Simulation summary

the N_O defect in a-In-Ga-Zn-O with a cation ratio of In:Ga:Zn = 2:1:3 (O site with Ga–O = 1.87 Å and Zn–O = 1.97, 2.02, 2.20 Å before defect formation) was studied in HISS (remark: a learned potential made the glass; not checked against measurements, and a related check on crystals missed; a single hole may be bound too weakly; one site in one model), where its effective correlation energy U equals 0.07 eV. Within r2SCAN+rVV10, Hf0.5Zr0.5O2:La (12.5 cat%) in the monoclinic P21/c phase with compensating V_O on 3.12% of sites (on a (001) polar-phase template at -2% epitaxial strain, in its own energetically favored orientation, one Hf14Zr14La4O62 quasirandom configuration) is found to have a mean Bader charge of La of 2.14 e, a mean Bader charge of Hf of 2.70 e, a mean Bader charge of Zr of 2.67 e and a mean Bader charge of O of -1.35 e. Within rev-vdW-DF2 with HSE06 band edges, a Ti_i center in CuAu-I Ga0.5Al0.5As (atomically ordered alloy, each species in equilibrium with its pure elemental phase) (remark: a lower state may be missing; not checked against measurements) is found to have a formation energy with Fermi level in mid gap of 1.65 eV and a most stable charge with Fermi level in mid gap of 1 e. Within ωB97M-V//r2SCAN+rVV10, CF on hydroxylated α-Al2O3(0001) with 15.3 bridging OH per nm² (coverage 0.73 × 10¹⁴ cm⁻², molecular state) (remark: not checked against measurements) is found to have an adsorption energy (negative if bound) of -0.80 eV. Within RPBE-D3//r2SCAN+rVV10, SiH3 adsorbed on the α-quartz SiO2 (0001) surface (9.7 geminal silanols nm⁻²) (coverage 0.70 × 10¹⁴ cm⁻², molecular state) (remark: the same calculation in r2SCAN+rVV10 missed its lab check) is found to have an adsorption energy (negative if bound) of -0.19 eV. Within PBEsol, Pb-doped tetragonal (P42/nmc) Hf0.5Zr0.5O2 with Pb on 3.12% of cation sites and compensating vacancies on 1.56% of O sites (cell and ions relaxed to zero stress, single Zr16Hf15PbO63 SQS cell) (remark: not checked against measurements; the tetragonal cell has distorted in this method) is found to have a theoretical band gap (counting any defect levels) of 3.3 eV. Within r2SCAN+rVV10, monoclinic (P21/c) HfO2 with La on 12.5% of the cation sites and compensating vacancies on 3.12% of the O sites (clamped to the polar phase's (001) plane at 0% biaxial strain, in its own lowest orientation, one quasi-random Hf28La4O62 cell) is found to have a volume per cation site of 35.41 Å³ and a mean in-plane stress (positive if tensile) of -1.3 GPa. The negative Frank partial dislocation in BN (F-43m) (b = 1/3⟨111⟩, line direction ⟨110⟩, stacking fault on (111), lowest-energy core structure found, dislocation dipole array with core separation 12 Å) was studied in r²SCAN (remark: not checked against measurements; the cell has little or no gap, so it may not be converged), where its shortest B-N bond (at the B core) equals 1.45 Å, its longest B-N bond (at the B core) equals 1.74 Å, its shortest B-B bond (at the B core) equals 1.75 Å and its longest B-B bond (at the B core) equals 1.79 Å. Tetrakis(dimethylamido)hafnium adsorbed on a full inhibitor layer of aniline (bound by aniline → C6H6N* + ½ H2; 4.3 per nm²) on clean NiAl(110) (slab cell with a surface area of 0.92 nm²) was studied in transition-state theory on rev-vdW-DF2//r2SCAN+rVV10 (remark: not checked against measurements; with estimated vibrations), where its log10 of the rate constant of molecular desorption in s⁻¹ (150 °C) equals 12.4. Within r2SCAN+rVV10, C2H4 adsorbed on Si(100)-(2×1), with one Cl on each dimer atom (coverage 0.85 per nm², intact) (remark: at best metastable, as a reacted form is lower in r2SCAN+rVV10) is found to have a shortest nonbonded distance from adsorbate H to surface Cl of 3.04 Å, a largest change in C-H bond length on adsorption of -0.001 Å and a largest change in C-C bond length on adsorption of 0.000 Å. The (20-21) surface of Ru (P63/mmc) (unreconstructed, terrace ending in a close pair of planes, vicinal to (10-11), second lowest-energy edge termination in PBEsol, whose least coordinated atom is Ru with 6 neighbours) was studied in RPBE on rescaled PBEsol geometries (remark: not checked against measurements), where its surface energy equals 3.0 J/m2. Within scalar-relativistic ωB97M-V, an isolated neutral Rb–Lu atom pair (lowest-energy electronic solution found, vs. two non-interacting atoms) (remark: not checked against measurements) is found to have an interaction energy (2.4 Å apart) of 2.004 eV, an interaction energy (2.6 Å apart) of 1.160 eV, an interaction energy (2.8 Å apart) of 0.688 eV, an interaction energy (3 Å apart) of 0.431 eV and an interaction energy (3.25 Å apart) of 0.180 eV. single Na adatom on a free-standing pristine 1T-PtS2 monolayer was studied in RPBE on r2SCAN+rVV10 geometries (remark: not checked against measurements), where its barrier to pass through the sheet from where it lands equals 4.59 eV. Within r2SCAN+rVV10, the reaction AsH3(g) → AsH2* + H* (dissociative adsorption) at the two atoms of one dimer (bare Si and bare Si) on clean Si0.5Ge0.5(001)-(2×1) at the in-plane lattice constant of Si (−2.0% strain) (lateral cell area of 2.36 nm²) (remark: this method missed its lab check on barriers; one random arrangement of the alloy) is found to have an activation barrier (from the adsorbed state) of 0.74 eV, a transition-state energy (relative to the separated reactants) of -0.34 eV and a reverse barrier of 2.09 eV. Within r2SCAN with HSE06 band edges, a F_i center in rutile SnO2 (remark: a lower state may be missing; the guest may have taken a host atom's site; a further charge may be stable) is found to have a highest stable charge of 1 e. a slab model of the orthorhombic Pca21 HfO2 (111) surface (free-standing, 4 cation layers) (polar along c, both faces bare) was studied in HSE06 on r2SCAN+rVV10 geometries (remark: not checked against measurements; includes the effect of the field from its faces' net charge), where its excess energy per surface area (mean of both faces, relative to the crystal) equals 1.319 J/m² and its energy relative to the bulk monoclinic (P21/c) phase equals 534.8 meV per cation. Within CCSD(T)//ωB97X-D3(BJ), gaseous TaCl (name: tantalum monochloride) (remark: not checked against measurements; not a one-electron transition, so may not be a spectrum's first strong band) is found to have an anion vertical detachment energy of 1.36 eV. Within RPBE + dilute-defect thermodynamics with r2SCAN vibrations, Si on V's site in VSi2 (P6222) (remark: not checked against measurements) is found to have a log10 of the equilibrium concentration per lattice site at 400 °C (stoichiometric crystal) of -21.6, a log10 of the equilibrium concentration per lattice site at 400 °C (0.2 at.% excess Si) of -5.5 and a log10 of the equilibrium concentration per lattice site at 400 °C (0.2 at.% excess V) of -32.6. a shorted metal-ferroelectric-metal structure of Pca2_1 Hf0.5Zr0.5O2(001) with W(110) as top and bottom electrodes (8 cation planes thick, ordered alloy, bcc W strained to fit the film, abrupt single-domain model, polarization counted from cubic fluorite, with 1/2 O added and 1/2 H added for each outermost cation at its top interface, polarized away from the top interface, at the interface that the polarization points toward) was studied in r2SCAN+rVV10 (remark: not checked against measurements), where its areal density of contacts from the film's Hf to the electrode's W equals 15.1 per nm², its shortest length of contacts from the film's Hf to the electrode's W equals 2.84 Å and its mean length of contacts from the film's Hf to the electrode's W equals 3.30 Å. The reaction O-H* + Ru(cymene)(chd) → O-Ru(chd)(cymene·H)* (Ru(cymene)(chd) = (1,3-cyclohexadiene)(p-cymene)ruthenium) on amorphous TiO2 with 4.1 OH per nm² (1.46 nm² cell, gas at 10 Pa) was studied in transition-state theory on rev-vdW-DF2//r2SCAN+rVV10 (remark: this method missed its lab check on sticking probabilities; a lower path may exist; one patch of a glass that a learned potential made; with estimated vibrations), where its log10 of the rate constant of the reaction from the adsorbed state in s⁻¹ (250 °C) equals -1.9. an isolated neutral Al–Sr atom pair (lowest-energy electronic solution found, classical scattering integral over the repulsive part of the pair potential, energy as E_CM) was studied in scalar-relativistic PBE0 (remark: not checked against measurements), where its momentum-transfer cross section (at 100 eV) equals 3.96 Å², its momentum-transfer cross section (at 300 eV) equals 2.15 Å², its momentum-transfer cross section (at 1000 eV) equals 1.03 Å² and its momentum-transfer cross section (at 3000 eV) equals 0.474 Å². an isolated neutral In–Pb atom pair (lowest-energy electronic state found) was studied in scalar-relativistic r2SCAN, where its energy of the next electron configuration found above the lowest (0.9 Å apart) equals 0.66 eV, its energy of the next electron configuration found above the lowest (1.2 Å apart) equals 0.42 eV, its energy of the next electron configuration found above the lowest (1.3 Å apart) equals 0.64 eV, its energy of the next electron configuration found above the lowest (2 Å apart) equals 0.41 eV, its energy of the next electron configuration found above the lowest (2.2 Å apart) equals 0.15 eV and its energy of the next electron configuration found above the lowest (2.4 Å apart) equals 0.59 eV. An In atom (bonded to 6 O; 2.76 Å from the defect) at an O vacancy holding two H (charge +2; as one H on metal and a hydroxyl; the missing O was bonded to 4 In; nearest metals In at 1.9 Å, In at 2.2 Å, In at 2.3 Å, In at 2.5 Å and In at 3.7 Å) in a-In2O3 was studied in r²SCAN (remark: such values missed their lab check, which had only other elements; a learned potential made the glass; the sign means little, as η is near 1), where its quadrupole coupling C_Q of ¹¹⁵In equals -202 MHz and its field-gradient asymmetry η equals 0.92. bilayer α-In2Se3 with AcBbA BcCaB stacking (tetrahedral sides facing each other) (compressed along the stacking direction at 1 GPa, stacking written bottom first, anions in caps) was studied in rev-vdW-DF2 (remark: not checked against measurements; a layer's own planes slip at some shifts, so it may keep its form only by symmetry), where its valence band maximum relative to the vacuum above equals -6.498 eV and its conduction band minimum relative to the vacuum above equals -6.039 eV. the W-W contact between bcc (001) faces with interfacial O at 14.9 at/nm² (listed in order from bottom to top, close-packed rows aligned in plane) was studied in LAK + Landauer transport (remark: the same calculation in r2SCAN missed its lab check on sharp joins of pure metals; an idealized interface), where its specific resistance equals 4.28 fΩ m², its mean electron reflection probability equals 76.8 % and its Landauer conductance per area equals 0.1797 ×10¹⁵ S/m². Within PBE0-D3(BJ)/SMD//B3LYP-D4, the aqueous cleavage of the Mo-O bond of MoO2(OH)-OMoO2OH (a cluster model of MoO3) by Cl⁻ (3 further explicit waters, etchant at 1 mol/L, a path on which the metal first binds the new group) (remark: this method missed its lab check; includes the metal's uptake of water; the metal may hold too few waters; forms with a further bridge, which can be much lower, were left out) is found to have a Gibbs energy of the reactant complex relative to the separated reactants (25 °C) of -31.6 kJ/mol, a Gibbs energy of the first transition state relative to the separated reactants (Mo-Cl forms, 25 °C) of 7.6 kJ/mol, a Gibbs energy of the intermediate relative to the separated reactants (with the bond whole and a new group other than water on the metal, 25 °C) of -7.6 kJ/mol and a Gibbs energy of the product complex relative to the separated reactants (25 °C) of -11.9 kJ/mol. Within r²SCAN, a Zn atom (bonded to 4 O; 3.42 Å from the defect) at interstitial H (charge +1; as a hydroxyl; nearest metals Zn at 2.3 Å, Ga at 2.5 Å, Zn at 2.6 Å, Ga at 2.7 Å and Zn at 3.4 Å) in a-InGaZnO4 (remark: not checked against measurements; a learned potential made the glass; without the cell's charged background, about 0.2 eV higher per unit of positive charge; with the core hole its sign may differ) is found to have an initial-state Zn 1s binding-energy shift (relative to its element's mean in the defect-free film) of 0.00 eV and an initial-state Zn 1s binding-energy shift (relative to the same atom without the defect) of 0.05 eV. a 3-layer WS2 slab with the stacking sequence AbA BcB AbA (stacking order: bottom → top, anions: uppercase, doping: symmetric dual gate, carrier temperature: 300 K, geometry: fixed) was studied in rev-vdW-DF2 (remark: not checked against measurements), where its share of the carriers on layer 1 from the bottom with 1×10¹³ electrons per cm² equals 0.32, its share of the carriers on layer 2 from the bottom with 1×10¹³ electrons per cm² equals 0.36, its share of the carriers on layer 3 from the bottom with 1×10¹³ electrons per cm² equals 0.32, its share of the carriers on layer 1 from the bottom with 3×10¹³ electrons per cm² equals 0.34, its share of the carriers on layer 2 from the bottom with 3×10¹³ electrons per cm² equals 0.32 and its share of the carriers on layer 3 from the bottom with 3×10¹³ electrons per cm² equals 0.34. Within r2SCAN+rVV10, H2O adsorbed on a full inhibitor layer of (dimethylamino)trimethylsilane (bound by SiMe3(NMe2) + H* → SiC3H9* + C2H7N; 3.9 per nm²) on amorphous Ta2O5 with 4.7 OH per nm² (1.27 nm² cell) (remark: one patch of a glass that a learned potential made; the slab has a lower form) is found to have a shortest distance from the molecule's O to the surface's Ta of 2.26 Å, a shortest distance from the molecule's H to the surface's O of 2.22 Å and a net Bader charge of the adsorbed molecule of 0.04 e. the gas-phase reaction Mo(OMe)6 → MoH(OMe)5 + HCHO was studied in ωB97M(2)//PBE0-D3(BJ) (remark: not checked against measurements), where its reaction enthalpy at 298 K equals 171.1 kJ/mol. the gas-phase ligand exchange CoCp2 + AlCl3 → CoCpCl + AlCpCl2 was studied in ωB97X-D3(BJ), where its reaction entropy at 298 K and 1 bar equals 43.3 J/(mol K) and its zero-point contribution to the reaction enthalpy equals 0.9 kJ/mol. Within ωB97X-D3(BJ), gaseous TiF(OH)2⁺ (singlet, cation of: fluorodihydroxotitanium) is found to have a Ti-F distance of 1.719 Å, a Ti-O distance (center to ligand) of 1.712 Å, a F-Ti-O angle of 114 degrees and a O-Ti-O angle of 116 degrees.